DFT results

Experiment gives In2S3 (β, I41/amd) an electronic permittivity of 6.5 (300 K, n-type).
Task: estimate the r2SCAN+rVV10 and r2SCAN result for In2S3 (I4_1md).
Answer: strongest Raman line 276 cm-1, strongest Raman line percent of area 43, strongest Raman line efficiency 690 ×10⁻⁹ per cm per sr, total Raman efficiency 1600 ×10⁻⁹ per cm per sr and mean electronic permittivity 4.44

Task: estimate the DFT-r2SCAN result for Mg2Si2AsP3 (C2).
Answer: strongest Raman line 202 cm-1, strongest Raman line percent of area 20, strongest Raman line efficiency 280 ×10⁻⁹ per cm per sr, total Raman efficiency 1400 ×10⁻⁹ per cm per sr and mean electronic permittivity 7.97

Q: What does DFT-r2SCAN give for BaSr11Al4O16F4 (P422)?
A: The strongest Raman line is 687 cm-1, the strongest Raman line percent of area is 24, the strongest Raman line efficiency is 13 ×10⁻⁹ per cm per sr, the total Raman efficiency is 56 ×10⁻⁹ per cm per sr and the mean electronic permittivity is 3.22.

Q: What does DFT-r2SCAN give for Ba2NbO6Tb (I4/m)?
A: The strongest Raman line is 797 cm-1, the strongest Raman line percent of area is 25, the strongest Raman line efficiency is 78 ×10⁻⁹ per cm per sr, the total Raman efficiency is 310 ×10⁻⁹ per cm per sr and the mean electronic permittivity is 4.47.